DFT results

gas-phase reaction GeCl3(iPr-amd) → GeCl3 + iPr-amd, iPr-amd: N,N'-diisopropylacetamidinato by PBE0-D3(BJ) -> shortest Ge-N bond to the ligand that leaves, measured in the reactant before dissociation 1.910 Å, longest germanium-nitrogen distance to the departing ligand in the reactant 2.084 Å, total Wiberg-Mayer bond order to the leaving ligand 1.08, Bader charge of the leaving ligand in the reactant -0.39 e, vertical electronic dissociation energy (unrelaxed fragments) 397 kJ/mol